Simulation summary

Crystal	Space group	System	Theory	Phonon thermal conductivity in the direction of highest conductivity at 600 K from HSE06 Boltzmann transport calculations [W/m-K]	Average isotopically pure lattice thermal conductivity at 600 K (BTE, HSE06) [W/m-K]	Four-phonon scattering fraction for heat-carrying phonons at 600 K (BTE, HSE06) [%]	Phonon mean free path at which the normalized cumulative κL reaches 0.5 (BTE with HSE06, T = 600 K) [nm]	Phonon thermal conductivity along a at 600 K from the BTE with HSE06 force constants [W/m-K]	bb component of the lattice thermal conductivity tensor at 600 K (BTE with HSE06 force constants) [W/m-K]
Ca₃Al₂O₆	I4/mmm, No. 139	temperature: 600	HSE06	4.59	3.91	20.0	1.6	4.59	4.59